Computed values

Within r2SCAN+rVV10, an M-phase (P21/c) Hf0.5Zr0.5O2 (010) film with 6 layers of metal ions and vacuum on both sides (alternating Hf/Zr layers, coverage of 1 HF per 27 Å² surface cell on each side) (remark: not checked against measurements) is found to have a mean cation Bader charge QB in cation layer 1 from the surface, averaged over the upper and lower faces of 2.67 e, a mean cation Bader charge QB in cation layer 2 from the surface, averaged over the upper and lower faces of 2.66 e and a mean cation Bader charge QB in cation layer 3 from the surface, averaged over the upper and lower faces of 2.66 e. a free-standing (101) film of 8 cation layers cut from polar orthorhombic (Pca21) ZrO2 (polar axis c, 1×2 cell, with 1 × (F⁻ added on the positive face and O replaced by F on the negative face) per 74 Å² cell) was studied in r2SCAN+rVV10 (remark: not checked against measurements), where its average cation Bader charge in cation layer 1 (counted from the positive polar surface) equals 2.64 e, its average cation Bader charge in cation layer 2 (counted from the positive polar surface) equals 2.66 e, its average cation Bader charge in cation layer 3 (counted from the positive polar surface) equals 2.68 e, its average cation Bader charge in cation layer 4 (counted from the positive polar surface) equals 2.68 e, its average cation Bader charge in cation layer 5 (counted from the positive polar surface) equals 2.68 e and its average cation Bader charge in cation layer 6 (counted from the positive polar surface) equals 2.69 e. a Pca2_1 HfO2 (001) slab in vacuum (8 cation layers) (P along c, 1 F⁻ adsorbed on the P+ surface and 1 F substituting for O on the P− surface per 26 Å²) was studied in r2SCAN+rVV10 (remark: not checked against measurements), where its average cation Bader charge in cation layer 1 (counted from the positive polar surface) equals 2.63 e, its average cation Bader charge in cation layer 2 (counted from the positive polar surface) equals 2.66 e, its average cation Bader charge in cation layer 3 (counted from the positive polar surface) equals 2.66 e, its average cation Bader charge in cation layer 4 (counted from the positive polar surface) equals 2.66 e, its average cation Bader charge in cation layer 5 (counted from the positive polar surface) equals 2.66 e and its average cation Bader charge in cation layer 6 (counted from the positive polar surface) equals 2.66 e.